Calculations on orthorhombic Ba2MgBi2 (Cmc2_1) (uniaxial strain ∥ [010]: -0.8%) with DFT (r2SCAN) yield an effective mass of electrons of 0.13 m_0. With DFT (PBEsol), we obtain for rhombohedral Cs3Rb2CuBiSb (R3m) (at a pressure of 2 GPa) an effective mass of electrons of 0.19 m_0. Calculations on rhombohedral KInCl3 (R3) with DFT (LDA) yield an effective mass of electrons of 0.53 m_0. With revTPSS, we obtain for monoclinic IrPTe (P2_1/c) an effective mass of electrons of 0.80 m_0. With DFT (r2SCAN), we obtain for rhombohedral TlAu2BiCl6 (R-3) an effective mass of electrons of 0.54 m_0. With rev-vdW-DF2, we obtain for orthorhombic C2N2S3 (Pnma) (at a pressure of 6 GPa) an effective mass of electrons of 0.67 m_0. Calculations on rhombohedral SrAl2PtO6 (R-3) with DFT (r2SCAN) (remark: doubtful) yield an effective mass of electrons of 2.27 m_0. Calculations on alpha-cadmium diphosphide with TASK yield an effective mass of electrons of 0.56 m_0. Calculations on rhombohedral Mg3S2Se (R3m) with HSE12s yield an effective mass of electrons of 0.25 m_0. With r2SCAN+D3(BJ), we obtain for triclinic C5H13N3O3 (P-1) ((001) in-plane biaxial strain of -2%) (remark: doubtful) an effective mass of electrons of 7.69 m_0. Calculations on triclinic C16H11IO (P1) (at a pressure of 2 GPa) with HSE06+D3(BJ) yield an effective mass of electrons of 2.10 m_0. With DFT (PBEsol), we obtain for BaHfAsPO8 (Cm) (+2.4% biaxial strain in the (100) plane, other dimensions held) (remark: doubtful) an effective mass of electrons of 0.73 m_0.